Calculations on monoclinic ordered Zn0.4Cd0.6S0.6Te0.4 [C2] with HSE (remark: doubtful: it includes the strain energy of another functional's geometry) yield an E_mix (ref. Zn5S3Te2 and Cd5S3Te2, both C2) of 9.411 meV/atom.
With HSE, we obtain for triclinic ordered Zn0.2Cd0.8S0.6Te0.4 [P1] (remark: doubtful: it includes the strain energy of another functional's geometry) an E_mix (ref. Zn5S3Te2 and Cd5S3Te2, both C2) of 4.745 meV/atom.